Calculated properties

Ru substituting for Si at the (103)[010] symmetric tilt grain boundary in C11b MoSi2, most stable site, one solute atom per 0.99 nm²; r2SCAN (remark: may not be fully relaxed); shortest Ru-Si distance from the solute 2.19 Å; shortest Ru-Mo distance from the solute 2.76 Å; Bader charge of the Ru solute -1.43 e; Hirshfeld magnetic moment of the Ru solute 0.00 μB; Voronoi volume of the Ru solute 14.0 Å³